Simulation summary

Q: What does v2-sregTM give for Y<sub>3</sub>Sc<sub>2</sub>In<sub>2</sub>N<sub>7</sub> in I4/mmm, #139?
A: The directionally averaged hole effective mass (harmonic mean) is 0.401 m₀.

Task: estimate the r2SCAN result for Cu<sub>2</sub>InGaSe<sub>2</sub>S<sub>2</sub> in Fmm2, #42.
Answer: directionally averaged hole effective mass (harmonic mean) 0.268 m₀, maximum zone-centre vibrational frequency of the computational cell 328.7 cm-1 and E<sub>mix</sub> (ref. Cu<sub>2</sub>InGaS<sub>4</sub> and Cu<sub>2</sub>InGaSe<sub>4</sub>, both I-42m) 7.098 meV/atom

Q: What does LDA give for Sn2Ge2S3Te in Pm?
A: The directionally averaged hole effective mass (harmonic mean) is 1.143 m₀.

Q: What does r2SCAN give for CsBe4P2As in P4/mmm?
A: The directionally averaged hole effective mass (harmonic mean) is 0.320 m₀.

Task: estimate the PBEsol result for BaCaBi<sub>2</sub>O<sub>4</sub>I<sub>2</sub> in Amm2, #38 (remark: doubtful: two programs disagree under PBEsol).
Answer: directionally averaged hole effective mass (harmonic mean) 0.911 m₀

Task: estimate the PBEsol+D3(BJ) result for Al<sub>2</sub>InGa<sub>2</sub>As<sub>5</sub> in Cm, #8.
Answer: directionally averaged hole effective mass (harmonic mean) 0.153 m₀

Q: What does r2SCAN give for Al2B2P3Sb in R3m?
A: The directionally averaged hole effective mass (harmonic mean) is 0.293 m₀.

Task: estimate the TPSS result for CdAlPSe in R3m, #160.
Answer: directionally averaged hole effective mass (harmonic mean) 0.320 m₀

Q: What does PBEsol give for Na2ZnGeS3Te in Cm?
A: The directionally averaged hole effective mass (harmonic mean) is 0.802 m₀.

Q: What does PBEsol give for magnesium molybdate in P2<sub>1</sub>/c, #14 (remark: doubtful)?
A: The directionally averaged hole effective mass (harmonic mean) is 3.654 m₀.

Q: What does MS1 give for MgZnSn2O6 in Imm2 (remark: doubtful)?
A: The directionally averaged hole effective mass (harmonic mean) is 1.421 m₀.

Q: What does HSE06 give for In<sub>2</sub>SSe<sub>2</sub> in Imm2, #44 (remark: doubtful)?
A: The directionally averaged hole effective mass (harmonic mean) is 1.295 m₀.

Task: estimate the optB88-vdW result for NaIrS<sub>2</sub> in R-3m, #166.
Answer: directionally averaged hole effective mass (harmonic mean) 0.974 m₀

Q: What does r2SCAN give for LiAlSn<sub>2</sub>O<sub>6</sub> in R3, #146 (remark: doubtful)?
A: The directionally averaged hole effective mass (harmonic mean) is 2.046 m₀.

Q: What does r2SCAN give for Ca<sub>6</sub>Bi<sub>3</sub>IBr<sub>2</sub> in C2/m, #12?
A: The directionally averaged hole effective mass (harmonic mean) is 0.415 m₀.

Task: estimate the WC result for Na<sub>5</sub>LiCl<sub>3</sub>Br<sub>3</sub> in P1, #1 (remark: doubtful).
Answer: directionally averaged hole effective mass (harmonic mean) 2.453 m₀

Q: What does PBEsol give for K2PdH6 in Fm-3m (remark: doubtful)?
A: The directionally averaged hole effective mass (harmonic mean) is 2.548 m₀.

Task: estimate the optB88-vdW result for SrAgAsO<sub>4</sub> in Cmcm, #63.
Answer: directionally averaged hole effective mass (harmonic mean) 1.508 m₀

Q: What does rVV10 give for Sr<sub>2</sub>SCl<sub>2</sub> in P-3m1, #164 (remark: doubtful: it relaxed to a cell whose proportions differ from the given one's by over 8%)?
A: The directionally averaged hole effective mass (harmonic mean) is 1.200 m₀, the G<sub>Hill</sub> is 13.53 GPa, the Hill-averaged Young's modulus is 35.41 GPa, the C11 is 64.35 GPa and the C12 is 29.61 GPa.

Q: What does vdW-DF3-opt1 give for ZnGeTe<sub>2</sub> in P3m1, #156?
A: The directionally averaged hole effective mass (harmonic mean) is 0.402 m₀.

Task: estimate the TASK result for dicalcium silicate in P2<sub>1</sub>/m, #11 (remark: doubtful).
Answer: directionally averaged hole effective mass (harmonic mean) 3.019 m₀

Q: What does r2SCAN give for Li<sub>2</sub>MgSnSe<sub>3</sub>S in P1, #1?
A: The directionally averaged hole effective mass (harmonic mean) is 0.641 m₀.

Q: What does r2SCAN give for HfZrTiTeO5 in P1?
A: The directionally averaged hole effective mass (harmonic mean) is 1.190 m₀.

Q: What does r2SCAN give for NaRa<sub>2</sub>O<sub>6</sub>Cl in Fm-3m, #225 (remark: doubtful)?
A: The directionally averaged hole effective mass (harmonic mean) is 3.188 m₀.